Calculated properties

1. CdScInO4 [R3m]: r2SCAN formation energy -2.31 eV/atom